Simulation summary

Q: What does r2SCAN meta-GGA give for Co2NiSiTa2 [Ama2, #40]?
A: The enthalpy of formation is -0.43 eV per atom.

Task: estimate the r2SCAN+U result for IrO4V [Cmcm, #63].
Answer: enthalpy of formation -1.69 eV per atom

Task: estimate the r2SCAN+U result for Cl3CoO2 [Cmcm, #63].
Answer: enthalpy of formation -0.45 eV per atom

Q: What does r2SCAN meta-GGA give for Bi2Nb [C2/m, #12]?
A: The enthalpy of formation is 0.04 eV per atom.

Task: estimate the r2SCAN+rVV10 result for Ni5Zr3Te6 [P3].
Answer: enthalpy of formation -0.65 eV per atom

Task: estimate the r2SCAN+rVV10 result for O7Pb3Rb2 [C2, #5].
Answer: enthalpy of formation -1.25 eV per atom

Q: What does HSE06 hybrid DFT give for Ba3Ho2O6 [Cmcm, #63]?
A: The enthalpy of formation is -3.07 eV per atom.

Task: estimate the r2SCAN+U result for CoF6K2Pd [P4/mmm, #123].
Answer: enthalpy of formation -2.40 eV per atom

Task: estimate the r2SCAN+U result for CrF6KV [P63mc, #186].
Answer: enthalpy of formation -3.02 eV per atom

Q: What does DFT (PBEsol) give for Nb9Cu [R-3m]?
A: The enthalpy of formation is 0.07 eV per atom.

Q: What does DFT (PBEsol) give for AlRh2Ti [Fm-3m, #225]?
A: The enthalpy of formation is -0.98 eV per atom.

Task: estimate the r2SCAN+rVV10 result for Mg(SO3F)2·2H2O [P-1].
Answer: enthalpy of formation -1.68 eV per atom

Q: What does r2SCAN meta-GGA give for La5S8I15 [P1]?
A: The enthalpy of formation is -1.25 eV per atom.

Task: estimate the r2SCAN+rVV10 result for BaRhSi [P213, #198].
Answer: enthalpy of formation -0.74 eV per atom

Experimentally, FeSi2 (P4/mmm) has a formation enthalpy of -77.8 kJ/mol (tetragonal).
Q: What does r2SCAN meta-GGA give for FeSi2 [P4/mmm]?
A: The enthalpy of formation is -0.21 eV per atom.

Task: estimate the DFT (PBE) result for Cs4Pb9 [I4mm, #107].
Answer: enthalpy of formation -0.19 eV per atom